r2SCAN gives Ti<sub>3</sub>Cr<sub>2</sub>Si<sub>3</sub> [No. 12] a shear modulus of elasticity of 93 GPa and an elastic modulus (E) of 224 GPa.
r²SCAN+U predicts that HgNiPt<sub>3</sub>O<sub>8</sub> [No. 166] has a shear modulus of elasticity of 51 GPa and an elastic modulus (E) of 132 GPa.
r2SCAN predicts that CaNb2Ga4 [I4/mmm] has a shear modulus of elasticity of 64 GPa and an elastic modulus (E) of 160 GPa.
r²SCAN+rVV10 gives Ti<sub>3</sub>Hg<sub>2</sub>B<sub>4</sub> [No. 164] a shear modulus of elasticity of 84 GPa and an elastic modulus (E) of 215 GPa.